Simulation summary

When the band of the bend of CH bonded to two C and Hf (the 4th highest in wavenumber of 4 such; 4 modes per cell) at the reacting site after the step O-H* + Hf(MeCp)2Me(OMe) → O-Hf(MeCp)2Me* + MeOH on α-cristobalite SiO$_2$(101) with a single-silanol density of 4.9 nm⁻² (supercell cross-section 1.6 nm²) is calculated with rev-vdW-DF2 (remark: such values missed their lab check in r2SCAN+rVV10; the product may have lower forms), the harmonic band position averaged over modes with intensities as weights is 787 cm⁻¹. We ran DFT (PBEsol) on the band of the bend of OH bonded to Ga and In (the higher in wavenumber of 2 such; one mode per cell) at the reacting site before the step O-AlCl2* + H2O → O-AlCl(OH)* + HCl (earlier: AlCl3 monomer binds at O-H and loses Cl as HCl) on a-InGaZnO$_4$ (6.9 OH/nm²) (supercell cross-section 1.2 nm²) (remark: such values missed their lab check in r2SCAN+rVV10; one small patch, and a learned potential made the glass) and found that its vibrational frequency in the harmonic approximation is 1088 cm⁻¹. When the band of the antisymmetric deformation of CH3 bonded to N (mixed with the antisymmetric deformation of CH3 bonded to C; scissor of CH2 bonded to C and N; 7 modes per cell) at the reacting site after the step Hf(NEtMe)4 → Hf(NEtMe)3* + NEtMe* on bare Ge(100), with buckled dimers (p(2×2)) (1.3 nm² cell) is calculated with DFT (PBEsol) (remark: another conformer than in r2SCAN+rVV10; the product may have lower forms), the harmonic band position averaged over modes with intensities as weights is 1400 cm⁻¹. We ran DFT (PBEsol) on the band of the symmetric N-H stretch of weakly hydrogen-bonded NH2 bonded to Hf and Si (the higher in wavenumber of 2 such; one mode per cell) at the reacting site before the step N-HfCl(NH2)2* + NH3 → N-Hf(NH2)3* + HCl (earlier: HfCl4 binds at N-H and loses Cl as HCl, then NH3 replaces the grafted group's Cl with NH2, releasing HCl (twice)) on β-Si$_3$N$_4$(0001) functionalized with NH$_2$ at 6.0/nm² and NH at 6.0/nm² (supercell cross-section 1.5 nm²) (remark: such values missed their lab check in r2SCAN+rVV10) and found that its vibrational frequency in the harmonic approximation is 3399 cm⁻¹.